Calculated properties

We ran G0W0@ωB97X-D3(BJ)//ωB97X-D3(BJ) on gaseous Hf(iPr)(NMe2)3 (name: tris(dimethylamido)(isopropyl)hafnium) (remark: not checked against measurements) and found that its IE of occupied level 7, numbered from the top with degenerate levels merged is 12.9 eV, its IE of occupied level 8, numbered from the top with degenerate levels merged is 13.3 eV, its IE of occupied level 9, numbered from the top with degenerate levels merged is 13.7 eV, its IE of occupied level 10, numbered from the top with degenerate levels merged is 14.2 eV, its IE of occupied level 11, numbered from the top with degenerate levels merged is 14.6 eV and its IE of occupied level 12, numbered from the top with degenerate levels merged is 15.0 eV.

When gaseous Cr(CO)4(NMe3) (name: tetracarbonyl(trimethylamine)chromium) is calculated with G0W0@ωB97X-D3(BJ)//ωB97X-D3(BJ) (remark: not checked against measurements), the IE of occupied level 7, numbered from the top with degenerate levels merged is 13.9 eV, the IE of occupied level 8, numbered from the top with degenerate levels merged is 14.4 eV, the IE of occupied level 9, numbered from the top with degenerate levels merged is 14.4 eV, the IE of occupied level 10, numbered from the top with degenerate levels merged is 14.7 eV, the IE of occupied level 11, numbered from the top with degenerate levels merged is 14.9 eV and the IE of occupied level 12, numbered from the top with degenerate levels merged is 14.9 eV.

When gaseous TaCl3Br (name: bromotrichlorotantalum) is calculated with G0W0@ωB97X-D3(BJ)//ωB97X-D3(BJ) (remark: not checked against measurements), the IE of occupied level 7, numbered from the top with degenerate levels merged is 13.1 eV, the IE of occupied level 8, numbered from the top with degenerate levels merged is 13.4 eV, the IE of occupied level 9, numbered from the top with degenerate levels merged is 13.7 eV, the IE of occupied level 10, numbered from the top with degenerate levels merged is 13.9 eV, the IE of occupied level 11, numbered from the top with degenerate levels merged is 14.5 eV and the IE of occupied level 12, numbered from the top with degenerate levels merged is 24.1 eV.

We ran G0W0@ωB97X-D3(BJ)//ωB97X-D3(BJ) on gaseous GeCl(NH2)3 (name: triaminochlorogermane) (remark: not checked against measurements) and found that its IE of occupied level 7, numbered from the top with degenerate levels merged is 24.5 eV, its IE of occupied level 8, numbered from the top with degenerate levels merged is 26.7 eV and its IE of occupied level 9, numbered from the top with degenerate levels merged is 27.5 eV.

When gaseous SiCl(NMe2)3 (name: chlorotris(dimethylamino)silane) is calculated with G0W0@ωB97X-D3(BJ)//ωB97X-D3(BJ), the IE of occupied level 7, numbered from the top with degenerate levels merged is 13.9 eV, the IE of occupied level 8, numbered from the top with degenerate levels merged is 14.2 eV, the IE of occupied level 9, numbered from the top with degenerate levels merged is 15.1 eV, the IE of occupied level 10, numbered from the top with degenerate levels merged is 15.5 eV, the IE of occupied level 11, numbered from the top with degenerate levels merged is 15.8 eV and the IE of occupied level 12, numbered from the top with degenerate levels merged is 16.3 eV.

We ran G0W0@ωB97X-D3(BJ)//ωB97X-D3(BJ) on gaseous SiBr(NMe2) (name: bromo(dimethylamido)silicon) and found that its IE of occupied level 7, numbered from the top with degenerate levels merged is 14.5 eV, its IE of occupied level 8, numbered from the top with degenerate levels merged is 14.7 eV, its IE of occupied level 9, numbered from the top with degenerate levels merged is 15.9 eV, its IE of occupied level 10, numbered from the top with degenerate levels merged is 16.2 eV and its IE of occupied level 11, numbered from the top with degenerate levels merged is 17.4 eV.

We ran G0W0@ωB97X-D3(BJ)//ωB97X-D3(BJ) on gaseous W(NH3) (name: amminetungsten) (remark: not checked against measurements) and found that its IE of occupied level 7, numbered from the top with degenerate levels merged is 29.6 eV.

We ran G0W0@ωB97X-D3(BJ)//ωB97X-D3(BJ) on gaseous Et2S (name: diethyl sulfide) and found that its IE of occupied level 7, numbered from the top with degenerate levels merged is 13.9 eV, its IE of occupied level 8, numbered from the top with degenerate levels merged is 14.7 eV, its IE of occupied level 9, numbered from the top with degenerate levels merged is 15.8 eV, its IE of occupied level 10, numbered from the top with degenerate levels merged is 16.2 eV and its IE of occupied level 11, numbered from the top with degenerate levels merged is 18.7 eV.